With r²SCAN, we obtain for LaNiCu (No. 12) a La 5d partial density of states at the Fermi level per eV per La atom of 0.90, a La 4f partial density of states at the Fermi level per eV per La atom of 0.098, a Ni 3d partial density of states at the Fermi level per eV per Ni atom of 0.54 and a Cu 3d partial density of states at the Fermi level per eV per Cu atom of 0.12.

With r2SCAN+rVV10, we obtain for IrIn6Bi2 (No. 38) an Ir 5d partial density of states at the Fermi level per eV per Ir atom of 0.51, an In 5s partial density of states at the Fermi level per eV per In atom of 0.13, an In 5p partial density of states at the Fermi level per eV per In atom of 0.27, a Bi 6s partial density of states at the Fermi level per eV per Bi atom of 0.073 and a Bi 6p partial density of states at the Fermi level per eV per Bi atom of 0.38.

Calculations on Fe4ZnAl (No. 63) with r²SCAN yield a Fe 3d partial density of states at the Fermi level per eV per Fe atom of 0.45, a Zn 3d partial density of states at the Fermi level per eV per Zn atom of 0.015 and an Al 3p partial density of states at the Fermi level per eV per Al atom of 0.27.

Calculations on BaCaAu (P21/c) with r²SCAN yield a Ba 5d partial density of states at the Fermi level per eV per Ba atom of 0.96, a Ca 3d partial density of states at the Fermi level per eV per Ca atom of 0.46 and an Au 5d partial density of states at the Fermi level per eV per Au atom of 0.028.

Calculations on Sc2RhCuIn4 (No. 38) with r²SCAN yield a Sc 3d partial density of states at the Fermi level per eV per Sc atom of 0.79, a Rh 4d partial density of states at the Fermi level per eV per Rh atom of 0.29, a Cu 3d partial density of states at the Fermi level per eV per Cu atom of 0.066, an In 5s partial density of states at the Fermi level per eV per In atom of 0.026 and an In 5p partial density of states at the Fermi level per eV per In atom of 0.25.

With r²SCAN, we obtain for Ca3PdZn2 (No. 62) a Ca 3d partial density of states at the Fermi level per eV per Ca atom of 0.55, a Pd 4d partial density of states at the Fermi level per eV per Pd atom of 0.13 and a Zn 3d partial density of states at the Fermi level per eV per Zn atom of 0.006.

With r²SCAN, we obtain for Ba2Zn3Si4 (No. 12) a Ba 5d partial density of states at the Fermi level per eV per Ba atom of 0.13, a Zn 3d partial density of states at the Fermi level per eV per Zn atom of 0.004 and a Si 3p partial density of states at the Fermi level per eV per Si atom of 0.11.

Calculations on Sc4Co2Ru (No. 166) with r²SCAN yield a Sc 3d partial density of states at the Fermi level per eV per Sc atom of 0.71, a Co 3d partial density of states at the Fermi level per eV per Co atom of 0.56 and a Ru 4d partial density of states at the Fermi level per eV per Ru atom of 0.34.

With r²SCAN, we obtain for Mg2Rh2Ge3 (No. 12) a Rh 4d partial density of states at the Fermi level per eV per Rh atom of 0.32, a Ge 4s partial density of states at the Fermi level per eV per Ge atom of 0.043 and a Ge 4p partial density of states at the Fermi level per eV per Ge atom of 0.29.

Calculations on Cu5In (P4/mmm) with r²SCAN yield a Cu 3d partial density of states at the Fermi level per eV per Cu atom of 0.10, an In 5s partial density of states at the Fermi level per eV per In atom of 0.094 and an In 5p partial density of states at the Fermi level per eV per In atom of 0.34.

With r²SCAN, we obtain for rock-salt terbium monoselenide (No. 225) a Tb 5d partial density of states at the Fermi level per eV per Tb atom of 0.78 and a Se 4p partial density of states at the Fermi level per eV per Se atom of 0.080.

Calculations on VW7 (No. 123) with r²SCAN yield a V 3d partial density of states at the Fermi level per eV per V atom of 0.50 and a W 5d partial density of states at the Fermi level per eV per W atom of 0.26.